First-principles data

According to mBEEF, InBiSe2 (space group R3m) has a computed E$_g$ of 1.0 eV. At the PBEsol+DMFT level, NiPdCaP$_2$ (space group I$\bar{4}$m2, no. 119) shows a maximum dynamically screened moment of a d shell in the paramagnetic state of 0.087 μB, a maximum equal-time d-shell moment of 0.972 μB and an effective mass enhancement of 1.230. According to BEEF-vdW, IrTi$_5$ (space group P4/mmm, no. 123) has an enthalpy of formation of -0.3 eV/atom. At the PET-MAD-S 1.6 (machine-learned potential) level, IrTaZr$_2$ (space group Cmmm, no. 65) shows a highest zone-center phonon frequency of the computed cell of 217.2 cm-1.